{"formula": "amorphous HfO2 with 6.7 OH per nm²", "case": "inhibitor layer of (diethylamino)trimethylsilane (bound by SiMe3(NEt2) + H* → SiC3H9* + C4H11N), 1.19 nm² cell", "xc": "ωB97M-V//r²SCAN+rVV10", "remark": "r2SCAN+rVV10 missed its lab check on layers' densities and losses; one patch of a glass that a learned potential made", "areal density at saturation (limit: no sites left, or further molecules bound more than 0.5 eV less strongly than the first) [molecules per nm²]": 3.3}
{"formula": "a-InGaZnO4 at a low density of 4.75 g/cm³", "case": "O atom (bonded to 1 In, 1 Ga and 1 Zn; 2.70 Å from the defect) at an O vacancy holding one H (charge +1; as H on metal; the missing O was bonded to 1 In, 1 Ga and 1 Zn; nearest metals In at 2.0 Å, Zn at 2.0 Å, Ga at 3.4 Å, In at 3.6 Å and Zn at 4.1 Å)", "xc": "DFT-r2SCAN", "remark": "such values missed their lab check; a learned potential made the glass", "¹⁷O quadrupole coupling C_Q (eQV_zz/h) [MHz]": 5.07, "quadrupole asymmetry parameter η": 0.06}
{"formula": "V_O–S complex near the a-Al2O3/a-InGaZn4O7 interface", "case": "d_int = 0.2 Å (in a-Al2O3, from interface #1)", "xc": "DFT-HSE06", "remark": "one site in one model; a metastable level; the glass itself may hold the carrier; this method missed its lab check", "(+2/+1) charge transition level above the a-InGaZn4O7 VBM [eV]": 2.09, "(+1/0) charge transition level above the a-InGaZn4O7 VBM [eV]": 0.74}
{"formula": "unpassivated silicon (100) in the p(2×2) tilted-dimer structure", "case": "surface Si atom (bonded to 3 Si, and to O of the adsorbate; 0.4 Å below the adsorbate-free surface's top heavy atom) beside intact adsorbed Si(OEt)4, areal coverage of 0.85 per square nanometer", "xc": "r²SCAN ΔSCF on r²SCAN+rVV10 geometries", "remark": "its lab check passed, but had no case like this; at best metastable, as a reacted form is lower", "Si 2p3/2 core-electron binding energy (CEBE) from the adsorbate-free substrate's vacuum level on a scale anchored to one measured line [eV]": 105.29, "Si 2p3/2 CLS relative to the substrate component [eV]": 1.05, "initial-state Si 2p3/2 chemical shift referenced to the substrate signal [eV]": 0.91, "final-state (screening) contribution to the Si 2p3/2 binding energy shift from the substrate line [eV]": 0.14}
{"formula": "gas-phase dissociative electron attachment e⁻ + SiCl2(SMe2) → SiCl(SMe2)⁻ + Cl", "xc": "B2GP-PLYP-D3(BJ)//ωB97X-D3(BJ)", "remark": "not checked against measurements; a ground state's spin is unsure", "Eth (thermochemical, 0 K) [eV]": 3.60}
{"formula": "hydroxylated Y2O3 (bixbyite) (111), 3.1 bridging OH/nm^2", "case": "reaction OH* + aniline → NHPh* + H2O (surface group's replacement), A = 1.94 nm² per surface cell", "xc": "HSE06-D3(BJ)//r²SCAN+rVV10", "remark": "not checked against measurements; the product isn't quite the equation's", "reaction energy ΔE, separated reactants → separated products [eV]": 0.44, "E_rxn with the gaseous product still adsorbed, relative to the separated reactants [eV]": -0.88, "energy cost of desorbing the gaseous product from the surface [eV]": 1.32}
{"formula": "gas-phase reaction SnH3(NEtMe) → SnH4 + MeN=CHMe", "xc": "transition-state theory on ωB97M-V//PBE0-D3(BJ)", "remark": "not checked against measurements", "base-10 logarithm of the high-pressure limiting rate constant (in s⁻¹) at 200 °C": -14.9, "base-10 logarithm of the high-pressure limiting rate constant (in s⁻¹) at 300 °C": -10.0, "base-10 logarithm of the high-pressure limiting rate constant (in s⁻¹) at 400 °C": -6.5}
{"formula": "clean W(110)", "case": "reaction C4H10O3P* + H2O → BuPO3H2 + OH* at a full inhibitor layer of butylphosphonic acid (bound by BuPO3H2 → PC4H10O3* + ½ H2; 5.4 per nm²), A = 1.48 nm² per cell", "xc": "r²SCAN+rVV10", "remark": "this method missed its lab check on layers' densities and losses; other bonds change too", "ΔE, separated reactants → adsorbed products [eV]": 0.43, "overall reaction energy, separated reactants to separated products [eV]": 1.85, "reaction energy for desorption of the gaseous product [eV]": 1.42}
{"formula": "the gas-phase dissociative ionization e⁻ + SeMe(CF3) → SeMe⁺ + CF3 + 2 e⁻", "xc": "B2GP-PLYP-D3(BJ)//ωB97X-D3(BJ)", "remark": "not checked against measurements", "Eth (thermochemical, 0 K) [eV]": 11.47}
{"formula": "amorphous In-Ga-Zn oxide (In:Ga:Zn = 5:1:6)", "case": "O atom (of those within 4 Å) whose 1s level changes most at an O vacancy (charge 0)", "xc": "r²SCAN with a full core hole", "remark": "such values missed their lab check; a learned potential made the glass; some sites may ionize in a larger cell; some sites include a lasting rearrangement of the glass", "O K-edge onset (σ = 0.25 Mb, 1 eV broadening, calibrated to expt. ZnO peak, avg. of 15 sites) [eV]": 531.62, "minimum O K-edge absorption onset over 15 sites (cross-section threshold 0.25 Mb, 1 eV broadening, calibrated to the measured ZnO peak) [eV]": 530.87, "oxygen K-edge X-ray absorption threshold, highest of 15 sites, taken where the cross section reaches 0.25 Mb with 1 eV broadening and calibration against the measured peak of ZnO [eV]": 532.59, "spread (1 s.d.) of the X-ray absorption onset at the oxygen K edge among 15 sites [eV]": 0.53, "O K-edge XAS centroid (528–548 eV, 1 eV broadening, calibrated to the measured ZnO peak, averaged over 15 sites) [eV]": 538.40, "center of gravity of the O K-edge absorption spectrum between 528 and 548 eV (broadened by 1 eV, calibrated against the measured peak of ZnO, lowest of 15 sites) [eV]": 537.87}
{"formula": "gas-phase reaction Ba(triaz)2 → Ba(triaz) + triaz", "case": "triaz: 1,3-diisopropyltriazenido", "xc": "a collision-limit estimate on PBE0-D3(BJ)", "remark": "not checked against measurements", "upper-bound log10 k(p→∞) at 200 °C, with k in s⁻¹": -19.2, "upper-bound log10 k(p→∞) at 300 °C, with k in s⁻¹": -12.0, "upper-bound log10 k(p→∞) at 400 °C, with k in s⁻¹": -7.0}
{"formula": "(1,5-cyclooctadiene)dimethylplatinum adsorbed on α-cristobalite SiO2(101) with 4.9 single silanols per nm²", "case": "adsorbed as the whole molecule, 0.61 per square nanometre", "xc": "r²SCAN+rVV10", "remark": "this method missed its lab check", "energy of adsorption, negative when adsorption is favorable [eV]": -0.95}